Simulation summary

Calculations on a (101) slab of FeNi5 (P4/mmm) (d_slab = 11.9 Å) with DFT-HSE06 yield a highest spin magnetic moment among all atomic sites of 3.334 Bohr magnetons.
With PET-OMAD-S (machine-learned potential), we obtain for CaAuAs (P63mc) a K_0 of 63 GPa.
With N12, we obtain for a neutral B interstitial (B_i) in PdCuSn4 (Fmmm) (supercell of 24 atoms) an electronic density of states near the Fermi level (within about 0.4 eV) of 0.418 states/eV per atom.
Calculations on a (11-20) slab of Sr2AuN (R3m) (d_slab = 3.8 Å) with DFT-r2SCAN yield a mean nearest-neighbour distance of 2.574 angstrom, a film thickness (nucleus to nucleus) of 2.383 angstrom and a minimum distance between any two atoms of 2.373 angstrom.
Calculations on CaLaPd4Ga2 (P-6m2) with WC yield an electronic density of states near the Fermi level (within about 0.2 eV) of 0.503 states/eV per atom.
With DFT-r2SCAN, we obtain for neutral Rh on the Sc site (RhSc) in Sc3RhIn3Sn2 (P31m) (supercell of 27 atoms) a mean radial displacement of the defect's first coordination shell (positive outward) of -0.009 angstrom and a max. displacement of host atoms of 0.237 angstrom.
Calculations on Rb4ZrTiSb4 (I222) with DFT-r2SCAN yield a computed bandgap energy of 0.48 eV.
With HSEsol, we obtain for a (10-10) slab of Ni2AuIn (P6mm) (d_slab = 10.2 Å) an electronic density of states near the Fermi level (within about 0.2 eV) of 0.350 states/eV per atom.
With DFT-r2SCAN, we obtain for neutral Sn on the Sr site (SnSr) in SrSnSeTe (Pmm2) (supercell of 32 atoms) a mean radial displacement of the defect's first coordination shell (positive outward) of -0.055 angstrom and a max. displacement of host atoms of 0.066 angstrom.
With DFT-PBEsol, we obtain for a thin film exposing the (100) face of YbRu2Si2 (thickness ≈ 8 Å, Fe substituted for the outermost Ru) a total magnetic moment per atom of 0.43 μB/atom.
With DFT-r2SCAN, we obtain for Nb8Sn (I4/mmm) a lattice parameter along the a axis of 9.899 angstrom, a cell parameter along the c axis of 3.391 angstrom, a crystallographic density D_x of 8.615 g/cm³, a mean nearest-neighbour distance of 2.844 angstrom and a minimum distance between any two atoms of 2.798 angstrom.
With rev-vdW-DF2, we obtain for neutral Nb on the Mo site (NbMo) (next to 6 Se) in a sheet of NbMo2SSe5 (supercell of 27 atoms) (remark: doubtful) a workfunction of 5.61 eV.
Calculations on Pd substituting for Al in TaCo2Al (Fm-3m) (1 in 8) with BEEF-vdW (remark: doubtful: it includes the strain energy of another functional's geometry) yield a ΔE_sub of 1.26 eV.
Calculations on NaLi2AgIn2Ga2S8 (C2) with DFT-PBEsol yield a mean Na–neighbor distance (4 nearest neighbors) of 2.632 angstrom and a mean Ag–neighbor distance (4 nearest neighbors) of 2.521 angstrom.
With v2-sregTM, we obtain for MgYSc (P4/nmm) an electronic density of states near the Fermi level (within about 0.2 eV) of 1.285 states/eV per atom.
With DD-r2SCANH, we obtain for a substitutional Pb impurity at the Sn site (PbSn) in ZnSnPAs (I212121) (25% Pb-doped) a computed largest gap near E_F of 0.756 eV and a computed gap between the highest occupied and lowest unoccupied levels of 0.756 eV.
With DFT-r2SCAN, we obtain for In substituting for Ge in BaPdSiGe2 (I4mm) (1 in 10) an electronic density of states near the Fermi level (within about 0.4 eV) of 0.345 states/eV per atom.
Calculations on Co4Pt (I4/m) with DFT-HSE06 yield a computed bandgap energy of 0.00 eV.
Calculations on a (100) slab of NaNpCO5 (Pmn21) (d_slab = 12.2 Å) with DFT-PBEsol yield a surface energy σ of 0.93 J/m².
With DFT-PBEsol, we obtain for a (110) slab of Ru4CoAl5 (P4/mmm) (d_slab = 6.3 Å) a total magnetic moment per atom of 0.07 μB/atom.
Calculations on a (110) slab of MnNi2Al3 (P4/mmm) (d_slab = 4.0 Å) with HSE12 yield a workfunction of 4.69 eV.
Calculations on LaAu4AgGa2 (R-3m) with DFT-r2SCAN (remark: doubtful) yield an electronic density of states near the Fermi level (within about 0.4 eV) of 0.334 states/eV per atom.
Calculations on rhombohedral BiAlO3 with DFT-HSE06 yield a computed largest gap near E_F of 4.153 eV and a computed gap between the highest occupied and lowest unoccupied levels of 4.153 eV.
With DFT-PBEsol, we obtain for a substitutional Ca impurity at the Sc site (CaSc) in Sc2CdSe4 (I41/amd) (1 out of 8) a lattice parameter along the a axis of 7.911 angstrom, a cell parameter along the c axis of 11.29 angstrom, a ⟨d⟩ from the doped site to its 6 NNs of 2.862 angstrom and an atomic volume change ΔΩ/Ω_0 of 1.401 %.
Calculations on MgSc2Br6 (C2/m) with DFT-r2SCAN yield an electronic density of states near the Fermi level (within about 0.2 eV) of 0.637 states/eV per atom.
Calculations on the (11-20) surface of SrCoAsO6 (P312) (7.3 Å film) with r2SCAN+rVV10 yield an ionization potential of 7.11 eV.
With DFT-PBEsol, we obtain for the (010) surface of Pt6Ni5Si (Cmmm) (11.5 Å film) a surface energy σ of 2.42 J/m².
Calculations on a (110) slab of RhNi3Al4 (P4/mmm) (d_slab = 8.2 Å) with DFT-HSE06 yield a computed bandgap energy of 0.00 eV.
Calculations on a two-dimensional (2D) nanosheet of TiBr2 (C2/m) (4 monolayers) with DFT (LDA) yield a CBM depth below vacuum of 4.26 eV.
With DFT-HSE06, we obtain for a (10-10) slab of Ti3AgTe6 (R-3) (d_slab = 7.6 Å) a workfunction of 4.75 eV.
With DFT-PBEsol, we obtain for a (001) slab of Cr2Al3 (P4132) (d_slab = 9.7 Å) (remark: doubtful) a workfunction of 4.35 eV.
With DFT-HSE06, we obtain for the (10-10) surface of Pt2Pd7 (P-62m) (19.7 Å film) an electronic density of states near the Fermi level (within about 0.2 eV) of 1.194 states/eV per atom.